an O vacancy with added N near the interface of amorphous HfO2 on amorphous SiO2 (model 2), 1.0 Å into the amorphous HfO2 from interface 1
functional: r²SCAN
remark: one site in one model; a metastable level in HSE06; includes a wider rearrangement of the stack; the same calculation in HSE06 missed its lab check
ε(+3/+2) − E_VBM, a-HfO2: 0.90 eV